Computed values

compound	symmetry	case	theory	remark	harmonic average of the effective mass of holes over crystal directions [m_e]
Ruddlesden-Popper Sr₂SnO₄	I4/mmm, No. 139	+1% biaxial strain in the (100) plane	PBE+D3	-	1.354
P₂S₅	Fdd2, No. 43	-	PBE	doubtful	1.448